First-principles data

Compound & System & Functional & Remark & Closest Sn–Te contact around 5-coordinate Sn [Å] & max. Sn-Te distance (Sn CN = 5) [Å] \\
\hline
monolayer of SnTe isostructural with SnS & under +2% uniaxial strain along the zigzag direction, armchair lattice constant fixed, relaxed from a polar initial structure & r2SCAN+rVV10 & not checked against measurements & 2.89 & 3.43 \\